MACE-MPA-0 (machine-learned potential) predicts that CaCoO₈S₂ (#12) has a shear modulus (Hill average) of 29.94 GPa, a Young's modulus (Hill average) of 76.28 GPa, a Poisson's ratio (Hill average) of 0.274, a longitudinal speed of sound in a polycrystal of 5.570 km/s, a transverse speed of sound in a polycrystal of 3.108 km/s and an elastic Debye temperature of 438.2 K.
MACE-MPA-0 (machine-learned potential) predicts that FeSn₄ (#124) has a shear modulus (Hill average) of 12.49 GPa, a Young's modulus (Hill average) of 33.98 GPa, an elastic constant C11 of 53.66 GPa, an elastic constant C12 of 24.07 GPa, an elastic constant C13 of 37.84 GPa and an elastic constant C33 of 69.57 GPa.